Crystal & Symmetry & System & Theory & Remark & Result \\
\hline
CV$_{2}$ & P$\bar{3}$m1 & uniaxial [11$\bar{2}$0] strain of -1.2% & PET-MAD-S 1.6 (machine-learned potential) & without LO-TO splitting & highest zone-center phonon frequency 708 cm-1 \\
TiTa2B4 & Immm & - & r2SCAN & - & density of states within about 0.2 eV of the Fermi level 0.174 states/eV per atom \\
Mg2PbSnS4 & P2/m & - & PBEsol & - & bulk modulus 68 GPa \\
Cu$_{3}$Au$_{3}$Ga$_{2}$ & Fmmm & - & rMS-RPBEl & doubtful: it includes the strain energy of another functional's geometry & formation energy -0.13 eV/atom \\